Simulation summary

hybrid DFT (HSE06) gives ordered AlP₀.₅As₀.₅ (112̄0) (P3m1) (thickness t = 7.9 Å) a computed band-gap energy of 2.5 eV. In the lab, bulk LaRu2P2 (I4/mmm) shows a band gap of 0 eV (a metal, no gap). DFT (PBE) predicts that the (101) surface of LaRu2P2 (I4/mmm) (7.6 Å film) has a computed band-gap energy of 0.0 eV. DFT (PBEsol) predicts that a thin (0001)-oriented layer of Rh (thickness of about 11 Å, with substitution of the outermost Rh by Ru) has a computed band-gap energy of 0.0 eV. Experiment gives bulk Au (Fm-3m) a band gap of 0 eV (a metal, no gap). DFT (PBE) predicts that Au (110) (Im3̄m) (thickness t = 9.2 Å) has a computed band-gap energy of 0.0 eV. DFT (PBEsol) predicts that Si₃C (112̄0) (R3m) (thickness t = 5.1 Å) has a computed band-gap energy of 0.0 eV. Measurements on SiO2 (phase not stated) find a band gap of 9.0 eV (indirect). hybrid DFT (HSE06) gives alpha-cristobalite SiO₂ (P4₁2₁2) a computed band-gap energy of 7.4 eV. Experiment gives bulk CrSi2 (C40 hexagonal, P6222) a band gap of 0.35 eV (indirect). PW91 gives CrSi₂ (110) (I4/mmm) (thickness t = 6.5 Å) (remark: doubtful) a computed band-gap energy of 0.0 eV. Experimentally, BiOCl (P4/nmm) has a band gap of 3.4 eV. LDA (VWN) predicts that tetragonal BiOCl (P4/nmm) has a computed band-gap energy of 2.5 eV. r2SCAN+rVV10 predicts that BiSbTe₃ (R3m) has a computed band-gap energy of 0.2 eV. Experiment gives Si3N4 (amorphous) a band gap of 5.0 eV (298 K). DFT (PBE) gives β-Si3N4 (P63/m) a computed band-gap energy of 4.3 eV. DFT (PBEsol) gives ZnSrOS (Cmcm) a computed band-gap energy of 2.3 eV. DFT-LDA predicts that Al₃CuNi (112̄0) (P3m1) (thickness t = 8.1 Å) has a computed band-gap energy of 0.0 eV.